Calculated properties

Calculations on tetragonal Ca3Au2Ga intermetallic (space group P4/mmm, tetragonal) with r2SCAN yield a R(450 nm) of 46 %, a R(550 nm) of 49 %, a R(633 nm) of 69 % and a R(650 nm) of 73 %. With r2SCAN, we obtain for hexagonal Hf2Zr7 intermetallic (space group P-62m, hexagonal) a number of 5d electrons per hafnium atom in filled states of 3.1, a centre of gravity of the occupied Hf 5d states with respect to the Fermi energy of -1.55 eV, a number of 4d electrons per zirconium atom in filled states of 3.1 and a centre of gravity of the occupied Zr 4d states with respect to the Fermi energy of -1.56 eV.